{"formula": "OH-terminated m-ZrO₂(-111) (4.5 bridging OH nm⁻²)", "case": "surface Zr atom (bonded to 6 O, and to O of the adsorbate; 1.5 Å below the adsorbate-free surface's top heavy atom) beside intact adsorbed EtCOOH, surface coverage 0.75 nm⁻²", "xc": "r2SCAN ΔSCF on r2SCAN+rVV10 geometries", "remark": "its lab check passed, but had no case like this; at best metastable, as a reacted form is lower; a bond of the surface opens; less sure for a transition metal in a compound", "ΔEB(Zr 3d5/2) relative to the substrate line [eV]": 0.10, "Zr 3d5/2 initial-state shift vs. the substrate line [eV]": 0.01, "screening component of the substrate-referenced zirconium 3d5/2 binding-energy shift [eV]": 0.09}